Computed values

When Mo2ZrO8 (C2/c, no. 15) (uniaxial [001] strain of -2.25%, laterally clamped) is calculated with HSE, the calculated direct gap Eg,dir is 4.529 eV.
We ran GGA-PBEsol on rock-salt SrTe (Fm-3m, no. 225) and found that its atomic volume is 36.2 Å³/atom.